At the LDA level, Ag5InAsO6 [P312, #149] shows an average volume per atom of 13.0 A^3/atom.
According to PET-MAD-S 1.6 (machine-learned potential), Na4LiBr5 [I4/mmm] (-1% uniaxial strain along [001]) has an average volume per atom of 25.1 A^3/atom.